Calculated properties

LiGd2RuO6 [P21/c] | r²SCAN | net spin moment 0.0 μB/atom